Calculated properties

Within PBE0@PBE, GaBNP in P3m1 (pressure: 10 GPa) is found to have a theoretical band gap Eg of 2.18 eV.

W2MoSi6 in C222 (+1.5% uniaxial strain along [100]) was studied in PET-OMAD-S (machine-learned potential), where its atomic volume equals 13.4 Å³ per atom.